When free holes in TiS5 (Cmcm) is calculated with HSE06+SOC, the thermopower at room temperature for a doping level of 1e+18 cm⁻³ is 39 uV/K, the thermopower at room temperature for a doping level of 1e+19 cm⁻³ is 138 uV/K and the thermopower at room temperature for a doping level of 1e+20 cm⁻³ is 26 uV/K.
When electrons in Zr3SnO8 (I-42m) is calculated with r2SCAN+SOC, the thermopower at room temperature for a doping level of 1e+18 cm⁻³ is -529 uV/K, the thermopower at room temperature for a doping level of 1e+19 cm⁻³ is -335 uV/K, the thermopower at room temperature for a doping level of 1e+20 cm⁻³ is -175 uV/K and the thermopower at room temperature for a doping level of 1e+21 cm⁻³ is -104 uV/K.
We ran r2SCAN+SOC on n-type carriers in Na2S·5H2O (Cmcm) and found that its thermopower at room temperature for a doping level of 1e+18 cm⁻³ is -384 uV/K, its thermopower at room temperature for a doping level of 1e+19 cm⁻³ is -196 uV/K and its thermopower at room temperature for a doping level of 1e+20 cm⁻³ is -60 uV/K.
We ran r2SCAN+SOC on holes in InOF (Fddd) and found that its thermopower at room temperature for a doping level of 1e+18 cm⁻³ is 519 uV/K, its thermopower at room temperature for a doping level of 1e+19 cm⁻³ is 324 uV/K, its thermopower at room temperature for a doping level of 1e+20 cm⁻³ is 152 uV/K and its thermopower at room temperature for a doping level of 1e+21 cm⁻³ is 111 uV/K.
We ran r2SCAN+SOC on n-type carriers in ErS2 (P4/nmm) (remark: The undoped crystal's own electrons and holes change the coefficient by 10 μV/K or more up to 10²¹ per cm³ at 300 K, up to 10²¹ at 600 K and up to 10²¹ at 900 K, and the second set's often at heavier doping and lower temperature too. Those values, of which some even have their sign reversed, hang on the overlap, and on giving electrons and holes the same relaxation time. r2SCAN can close a real gap) and found that its thermopower at room temperature for a doping level of 1e+18 cm⁻³ is 1 uV/K, its thermopower at room temperature for a doping level of 1e+19 cm⁻³ is 1 uV/K, its thermopower at room temperature for a doping level of 1e+20 cm⁻³ is 0 uV/K and its thermopower at room temperature for a doping level of 1e+21 cm⁻³ is 1 uV/K.
When holes in Sr5Te4S (I4/mmm) is calculated with r2SCAN+SOC, the thermopower at room temperature for a doping level of 1e+18 cm⁻³ is 417 uV/K, the thermopower at room temperature for a doping level of 1e+19 cm⁻³ is 226 uV/K, the thermopower at room temperature for a doping level of 1e+20 cm⁻³ is 83 uV/K and the thermopower at room temperature for a doping level of 1e+21 cm⁻³ is 29 uV/K.
When free holes in MgHg2Cd2Te5 (I-4m2) is calculated with r2SCAN+SOC (remark: The undoped crystal's own electrons and holes change the coefficient by 10 μV/K or more up to 10¹⁸ per cm³ at 600 K and up to 10¹⁹ at 900 K, and the second set's often at heavier doping and lower temperature too. Those values, of which some even have their sign reversed, hang on the gap, and on giving electrons and holes the same relaxation time. r2SCAN usually makes a gap too narrow. HSE06 gives these bands a gap of 0.77 eV), the thermopower at room temperature for a doping level of 1e+18 cm⁻³ is 454 uV/K, the thermopower at room temperature for a doping level of 1e+19 cm⁻³ is 267 uV/K, the thermopower at room temperature for a doping level of 1e+20 cm⁻³ is 110 uV/K and the thermopower at room temperature for a doping level of 1e+21 cm⁻³ is 29 uV/K.
We ran HSE06+SOC on n-type carriers in ZnIn2SeS3 (P1) and found that its thermopower at room temperature for a doping level of 1e+18 cm⁻³ is -292 uV/K, its thermopower at room temperature for a doping level of 1e+19 cm⁻³ is -120 uV/K and its thermopower at room temperature for a doping level of 1e+20 cm⁻³ is -32 uV/K.